CaLaAsTe (R3m) by r2SCAN and r2SCAN+rVV10 (remark: signs depend on the cell's orientation) => Pockels coefficient (r13) -1.29 pm/V, Pockels coefficient (r51) -1.26 pm/V, Pockels coefficient (r33) -0.99 pm/V, Pockels coefficient (r22) 0.08 pm/V
Ca2NiMnO6 (P312), at 600 K by r2SCAN+U => median free path (heat carriers) 20 nm, median speed (heat carriers) 4.6 km/s, median lifetime (heat carriers) 3.3 ps